Computed values

formula	case	theory	remark	log10(r_net / s⁻¹) per site at 150 °C, competing reactions neglected	log10(r_net / s⁻¹) per site at 250 °C, competing reactions neglected	log10(r_net / s⁻¹) per site at 350 °C, competing reactions neglected
amorphous SiO2 surface bearing 4.1 OH groups per nm²	reaction Mo(CO)6 → Mo(CO)5* + CO at a full inhibitor layer of butyltrihydroxysilane (bound by Si(nBu)(OH)3 + H* → SiC4H11O2* + H2O; 2.8 per nm²), 1.45 nm² slab cell, gas phase at 10 Pa	transition-state theory on rev-vdW-DF2//r2SCAN+rVV10	not checked against measurements; from a constrained structure, not a true saddle; one patch of a glass that a learned potential made; the slab has a lower form; with estimated vibrations	-19.4	-15.5	-12.9
amorphous Si3N4 with surface densities of 4.3 NH2 and 4.3 NH per nm²	reaction N-H* + Ru(tmm)(CO)3 → N-Ru(CO)3(tmm·H)* (Ru(tmm)(CO)3 = tricarbonyl(trimethylenemethane)ruthenium) at a full inhibitor layer of trichloro(propyl)silane (bound by Si(nPr)Cl3 + H* → SiC3H7Cl2* + HCl; 2.6 per nm²), 1.16 nm² slab cell, gas phase at 10 Pa	transition-state theory on rev-vdW-DF2//r2SCAN+rVV10	not checked against measurements; a higher saddle may lie on the way; from a constrained structure, not a true saddle; its edge-sharing tetrahedra may be unusually reactive; one patch of a glass that a learned potential made; the product can fall back, so it assumes a further step that takes 1 s; the slab has a lower form; with estimated vibrations	-40.8	-35.6	-32.0